We ran DFT (PBEsol) on PtRh4Ni3 (Pmm2, No. 25) and found that its density of states within about 0.4 eV of the Fermi energy is 1.590 states/eV per atom, its degree of spin polarisation around EF is -9.09 % and its highest spin moment of any atom is 0.676 μB.
We ran vdW-DF-cx on the CoPt2Ni (11-20) surface (R-3m, No. 166) (5.3 Å thick film) (remark: doubtful: it includes the strain energy of another functional's geometry) and found that its surface energy γ is 2.71 J m-2.